## zinc-blende GaP (F-43m), Nb on Ga's site, charge +1, spin 1/2, about D2d symmetry, nucleus: P with 4 Ga at 2.35 to 2.37 Å, 5.94 Å from the atom with the most spin, mean of 4 alike
r2SCAN on HSE06 geometries results
remark: the isotropic part lacks core polarization
isotropic component of the phosphorus-31 hyperfine tensor: -1.85 MHz
³¹P anisotropic hyperfine coupling constant b (A∥ = a + 2b): -0.82 MHz